Calculated properties

* Ti-alloyed polar Pca2₁ Hf0.5Zr0.5O2 with Ti on 12.5% of cation sites, (111) thin film under +2% biaxial strain, one quasirandom Hf14Zr14Ti4O64 supercell: r2SCAN+rVV10 average Z*_Born(Ti) 5.41 e, average Z*_Born(Hf) 5.32 e, average Z*_Born(Zr) 5.36 e, average Z*_Born(O) -2.67 e